formula, symmetry, system, method, remark, result
IGZO (InGaZnO₄), "P2/m, monoclinic", "iron-on-gallium substitution, cation-ordered structure, lowest-energy configuration for each charge state", HSE06, not checked against measurements, (0/+1) thermodynamic transition level above the valence band edge 0.64 eV; ∂(ε(+1/0) − E_VBM)/∂P 6 meV/GPa; pressure derivative of the (+1/0) level depth below the conduction-band minimum 17 meV/GPa
V_Mo point defect in a suspended 2H-MoS₂ monolayer, -, -, dielectric-dependent range-separated hybrid r²SCAN, such values missed their lab check, (0/+1) thermodynamic transition level above the valence band edge 0.34 eV; (0/+1) thermodynamic transition level below the conduction band edge 2.41 eV; (+1/0) charge transition level relative to the vacuum level -6.31 eV; (-1/0) thermodynamic transition level above the valence band edge 1.50 eV; (-1/0) thermodynamic transition level below the conduction band edge 1.26 eV; (0/-1) charge transition level relative to the vacuum level -5.16 eV
beta-gallium(III) oxide, -, "carbon-on-oxygen substitution, most favourable atomic arrangement for each defect charge", r2SCAN, not checked against measurements, (-1/0) thermodynamic transition level above the valence band edge 2.60 eV; ∂(ε(0/-1) − E_VBM)/∂P 2 meV/GPa; pressure derivative of the (0/-1) level depth below the conduction-band minimum 43 meV/GPa
4H-silicon carbide, -, "zirconium-on-carbon substitution, substitutional site 2a, coordination number 4 with Si ligands, mean bond length at the site 1.89 Å", G₀W₀@r²SCAN + r²SCAN relaxation energies, less sure for a partly filled d or f shell; a charge may not be stable; an unsure finite-size correction; the host's gap may be too narrow; not converged with the cell's size; not checked against measurements, (+3/+4) thermodynamic transition level above the valence band edge 0.31 eV
Bi-site Sn in free-standing BiOCl single layer, -, -, HSE06, such values missed their lab check, (-1/+1) thermodynamic transition level above the valence band edge 2.18 eV; (-1/+1) thermodynamic transition level below the conduction band edge 1.59 eV; (+1/-1) charge transition level relative to the vacuum level -6.00 eV
N_O in amorphous Ga-Zn oxide (Ga:Zn = 1:5), -, "O site, originally CN = 4 with r(O–Zn) = 1.89, 1.94, 1.96, 2.19 Å", r2SCAN, "a learned potential made the glass; not checked against measurements, and a related check on crystals missed; one site in one model", (-1/+1) thermodynamic transition level above the valence band edge 0.75 eV
interstitial O in a non-crystalline In-Ga-Zn mixed oxide (In:Ga:Zn = 3:1:1 by moles of metal), -, "peroxo site, q = 0 geometry: d(O–Ga) = 1.89 Å, d(O–In) = 2.23 Å, d(O′–Zn) = 2.03 Å, d(O′–In) = 2.24 Å", r2SCAN, "a learned potential made the glass; not checked against measurements, and a related check on crystals missed; one site in one model", (-2/0) thermodynamic transition level above the valence band edge 0.83 eV
monoclinic hafnia, -, titanium interstitial, G₀W₀@r²SCAN + r²SCAN relaxation energies, a lower state may be missing; less sure for a partly filled d or f shell; the host's gap may be too narrow; not converged with the cell's size; not checked against measurements, (+1/+2) thermodynamic transition level above the valence band edge 4.23 eV; (0/+1) thermodynamic transition level above the valence band edge 4.95 eV; (-1/0) thermodynamic transition level above the valence band edge 5.24 eV; (-2/-1) thermodynamic transition level above the valence band edge 5.66 eV